DFT results

## [Au(C2O4)(H2O)]⁻ anion in water, linear, singlet, ligand bound by 1 carboxyl O; ligand, in any protonation state: oxalate
B3LYP-D4/C-PCM with no outer waters results
bond length from Au to the ligand's carboxyl O: 2.030 Å
bond length from Au to water: 2.091 Å